{"formula": "Ag2Te3", "sg": "Immm, orthorhombic", "case": "(010) facet, 4.3 Å film", "xc": "DFT-r2SCAN", "work function [eV]": 4.09}
{"formula": "LaCuNiGe2", "sg": "P4/nmm, tetragonal", "case": "(100) facet, 6.3 Å film", "xc": "DFT-HSE06", "remark": "doubtful: it includes the strain energy of another functional's geometry", "surface energy [J/m²]": 1.39}
{"formula": "TaCuAl2", "sg": "P4/mmm, tetragonal", "case": "V_{Al} (q = 0), 32-atom cell, from the pure elements", "xc": "PET-OMAD-S (machine-learned potential)", "formation energy [eV]": 2.23}
{"formula": "TiRh8", "case": "thin film exposing the (110) face, about 11 Å thick ({100} on the underlying cubic axes), with Pt for the outermost Rh", "xc": "vdW-DF2", "density of states within about 0.2 eV of the Fermi level [states/eV per atom]": 1.063}
{"formula": "WAgCu", "sg": "I4mm, tetragonal", "xc": "SevenNet-l3i5 (machine-learned potential)", "volume [Å³ per atom]": 15.1}
{"formula": "SrCoGe2", "sg": "R-3m, rhombohedral", "case": "(11-20) facet, 8.0 Å film", "xc": "DFT-HSE06", "remark": "doubtful", "largest spin moment on one atom [μB]": 1.903}
{"formula": "PbSbO2I", "sg": "P2_1/m, monoclinic", "case": "(110) facet, 11.0 Å film", "xc": "PBEsol+D3(BJ)", "electron affinity [eV]": 3.58}
{"formula": "LaCuPdSb2", "sg": "P4/nmm, tetragonal", "case": "B_{i} (q = 0), 40-atom cell", "xc": "DFT-HSE06", "density of states within about 0.4 eV of the Fermi level [states/eV per atom]": 0.259}
{"formula": "GaB2P2Sb", "sg": "P3m1, trigonal", "case": "(11-20) facet, 9.0 Å film", "xc": "DFT-HSE06", "electron affinity [eV]": 4.28}
{"formula": "La2NiAu3Ge4", "sg": "P-4m2", "xc": "GAM", "density of states within about 0.4 eV of the Fermi level [states/eV per atom]": 0.545}
{"formula": "Ag2GaSnSe4", "sg": "I-4, tetragonal", "xc": "TM", "density of states within about 0.4 eV of the Fermi level [states/eV per atom]": 0.310}
{"formula": "PtNi2Te3Se2S", "sg": "P1", "xc": "vdW-DF-cx", "remark": "doubtful: it includes the strain energy of another functional's geometry", "energy of mixing from PtNi2Te3Se3 and PtNi2Te3S3 in the R3 structure [meV/atom]": 2.381}
{"formula": "VCr8", "sg": "I4/mmm, tetragonal", "xc": "optB86b-vdW", "density of states within about 0.4 eV of the Fermi level [states/eV per atom]": 0.687}
{"formula": "BaPtZn3", "sg": "Cmc2_1, orthorhombic", "xc": "DFT-PBEsol", "elastic Debye temperature [K]": 160.0}
{"formula": "Pt3Ni2Au", "sg": "P4/mmm, tetragonal", "xc": "DFT-PBEsol", "elastic constant C13 [GPa]": 201.0, "elastic constant C33 [GPa]": 280.5, "elastic constant C44 [GPa]": 81.33, "largest spin moment on one atom [μB]": 0.668, "Poisson's ratio (Hill average)": 0.361, "longitudinal speed of sound in a polycrystal [km/s]": 4.332}
{"formula": "Ti5Nb", "sg": "Amm2, orthorhombic", "case": "(010) facet, 9.8 Å film", "xc": "DFT-r2SCAN", "surface energy [J/m²]": 1.98}
{"formula": "Mg6Bi2N", "sg": "Fm-3m, cubic", "case": "(111) facet, 5.2 Å film", "xc": "DFT-r2SCAN", "density of states within about 0.2 eV of the Fermi level [states/eV per atom]": 0.412}
{"formula": "Ni4S", "case": "(001) film, about 10 Å thick, with Pd for the outermost Ni", "xc": "DFT-r2SCAN", "density of states within about 0.2 eV of the Fermi level [states/eV per atom]": 0.757}
{"formula": "Hg2ZnSe3", "sg": "P3m1, trigonal", "case": "I_{Se} (next to 4 Hg), 1 in 12", "xc": "DFT (LDA)", "remark": "doubtful: it includes the strain energy of another functional's geometry", "substitution energy [eV]": 0.17}
{"formula": "Ti3Sn", "sg": "Pm-3m, cubic", "case": "Sc_{Ti}, 1 in 24", "xc": "DFT-HSE06", "density of states within about 0.4 eV of the Fermi level [states/eV per atom]": 0.898}
{"formula": "SrReSi", "sg": "P4/nmm, tetragonal", "xc": "DFT-PBEsol", "density of states within about 0.4 eV of the Fermi level [states/eV per atom]": 0.821}
{"formula": "LaSc2Ga2", "sg": "I4/mmm, tetragonal", "case": "(100) facet, 4.4 Å film", "xc": "DFT-PBEsol", "surface energy [J/m²]": 1.22}
{"formula": "MgCd3Se2Te2", "sg": "Cmm2", "case": "Sb substituting for Cd (site 1 of 2), 1 in 12", "xc": "HSEsol", "calculated widest gap near the Fermi level [eV]": 0.947, "calculated gap between filled and empty levels [eV]": 0.591, "net spin moment of the cell [μB]": 1, "largest spin moment on one atom [μB]": 0.337}
{"formula": "CsAgZrF6", "sg": "P312, trigonal", "xc": "DD-r²SCANH", "calculated widest gap near the Fermi level [eV]": 9.039, "calculated gap between filled and empty levels [eV]": 9.039}